Co2Si3 (Pcca), (110) surface, no spin
functional: r2SCAN
remark: perhaps lowered by a distortion
surface energy γ: 1.24 J m-2